Simulation summary

orthorhombic platinum digermanide in Pnnm, (010)-oriented surface, 15.5 Å film; LDA (remark: doubtful: it includes the strain energy of another functional's geometry); surface energy 1.4 J/m^2
CdI2-type magnesium iodide; r2SCAN+D3(BJ); lattice parameter along the a axis 4.149 angstrom; unit-cell edge length c 6.899 angstrom; density 4.490 g/cm^3; average nearest-neighbor distance 2.917 angstrom; mean separation ⟨d⟩ between iodine and its 3 closest neighbors 2.917 angstrom [observed: a = 4.14, c = 6.9 Å (CdI2 type), density = 4.43 g/cm³ (hexagonal)]
rhombohedral ordered Mg$_{0.5}$Zn$_{0.5}$HfO$_{3}$ in R3; GGA-PBE; mean electronic dielectric constant ε$_{∞}$ 4.374; directionally averaged long-wavelength refractive index 2.091; extraordinary minus ordinary refractive index -0.023
orthorhombic ordered Mg$_{0.25}$Cd$_{0.5}$Zn$_{0.125}$Hg$_{0.125}$Te in Imm2; GGA-PBE; m$_{h}$* (harmonic average over directions) 0.157 m_0; ΔH$_{mix}$ relative to MgCd$_{2}$ZnTe$_{4}$ (Amm2) and MgCd$_{2}$HgTe$_{4}$ (Amm2) 0.325 meV per atom
monoclinic ScInSi$_{2}$O$_{7}$ in C2, neutral point defect V$_{Si}$, 33-atom cell, from the pure elements; GGA-PBEsol; formation enthalpy 15.4 eV
MoPt2-type VNi$_{2}$, (110)-oriented surface, 4.1 Å film; PET-OMat-S (machine-learned potential); surface energy 2.3 J/m^2
monoclinic Ag-Cu compound AgCu in C2/m, (001)-oriented surface, 4.3 Å film; MACE-MPA-0 (machine-learned potential); surface energy 0.9 J/m^2
monoclinic PdNb$_{2}$S$_{3}$Se$_{3}$ in Cm, atomically thin sheet, 2 layers; PBE+D3(BJ) (remark: doubtful); E$_{vac}$ − E$_{F}$ 5.3 eV
orthorhombic ordered Cd$_{0.8}$Zn$_{0.2}$Te in Imm2; GGA-PBE; average electron effective mass 0.06 m_0
rhombohedral Si$_{2}$CGe in R3m, neutral point defect Ge$_{Si}$ (site 3 of 4), 32-atom cell, from the pure elements; PBE+D3(BJ); formation enthalpy 0.5 eV
brucite (MgH$_{2}$O$_{2}$), atomically thin sheet, 1 layer; PBEsol+D3; m$_{h}$* (harmonic average over directions) 1.076 m_0
monoclinic Hf$_{2}$Ta$_{3}$CN$_{4}$ in Cm; GGA-PBE; D(E) averaged from about 0.4 eV below to about 0.4 eV above E$_{F}$ 0.338 states/eV per atom